Computed values

BaSrPtI (space group P21/m) by DFT-r2SCAN -> volume 35 Å³/atom